DFT results

[LAK on r²SCAN geometries] amorphous InGaZnO4, O atom (bonded to 1 In and 3 Zn; 3.35 Å from the defect) at interstitial H (charge +1; as a hydroxyl; nearest metals Zn at 2.3 Å, Zn at 2.4 Å, Zn at 2.5 Å, In at 2.5 Å and In at 2.7 Å) (remark: such values missed their lab check; a learned potential made the glass): electric quadrupole coupling constant C_Q of the O-17 nucleus = -2.40 MHz
[r²SCAN] amorphous oxide with a metal composition of In:Ga:Zn = 2:3:1, O atom (bonded to 3 Ga; 2.77 Å from the defect) at an O vacancy (charge 0; the missing O was bonded to 1 In and 2 Ga; nearest metals Ga at 1.5 Å, Ga at 1.5 Å, In at 2.3 Å, Ga at 2.7 Å and Ga at 3.5 Å) (remark: such values missed their lab check; a learned potential made the glass): electric quadrupole coupling constant C_Q of the O-17 nucleus = 5.27 MHz, quadrupolar asymmetry = 0.06
[r²SCAN] amorphous In-Ga-Zn oxide (In:Ga:Zn = 3:1:1), O atom (bonded to 1 In, 1 Ga and 1 Zn; 2.83 Å from the defect) at interstitial H (charge -1; as a hydroxyl; nearest metals Zn at 2.3 Å, Zn at 2.4 Å, Ga at 2.5 Å, Ga at 2.6 Å and In at 2.6 Å) (remark: such values missed their lab check; a learned potential made the glass; it may ionize in a larger cell; metals trap two of the electrons, and in HSE06 such forms are almost never as stable as charge +1): electric quadrupole coupling constant C_Q of the O-17 nucleus = 4.57 MHz, quadrupolar asymmetry = 0.67
[r²SCAN] amorphous In-Zn oxide (In:Zn = 1:5), O atom (neighbours Zn at 1.93 Å (which has 4 O), Zn at 1.93 Å (4 O), In at 2.01 Å (4 O); 2.78 Å from the defect) at an O vacancy holding one H (charge +1; as H on metal; the missing O was bonded to 3 In; nearest metals In at 2.1 Å, In at 2.2 Å, In at 2.9 Å, In at 3.5 Å and Zn at 3.6 Å) (remark: such values missed their lab check; a learned potential made the glass): electric quadrupole coupling constant C_Q of the O-17 nucleus = 5.03 MHz, quadrupolar asymmetry = 0.32